First-principles data

MnIr4 [I4/m]
functional: r2SCAN
max. atomic moment: 3.54 μB
magnetic polarization J: 0.00 T
spin polarization ratio at the Fermi energy (absolute value): 0.0 %
energy by which FM order is favored over the best competing order: -108.9 meV per magnetic atom

Y6Co6Ni16Sn [Fm-3m]
functional: r2SCAN
max. atomic moment: 1.87 μB
magnetic polarization J: 0.37 T
spin polarization ratio at the Fermi energy (absolute value): 22 %
energy by which FM order is favored over the best competing order: 29 meV per magnetic atom